At the HSE06 level, Pb3HgSe2Te2 (R3m) (remark: without LO-TO splitting) shows a top optical phonon of 142 cm⁻¹.

According to PBEsol, Y3PdAl3Ge2 (P-62m) has a resistivity at 300 K of 51.0 μΩ cm.